First-principles data

| formula | space group | case | theory | result |
|---|---|---|---|---|
| AlB2-type ZrB2 | P6/mmm | Al substituting for Zr, 1 in 8 | v2-sregTM | density of electronic states g(E) within roughly 0.4 eV on either side of the Fermi level 0.101 states/eV per atom |
| Nb$_6$RuIn | Pm-3 | point defect Cu$_\text{Ru}$, 1 in 4 | r²SCAN+SOC | substitution energy 1.59 eV |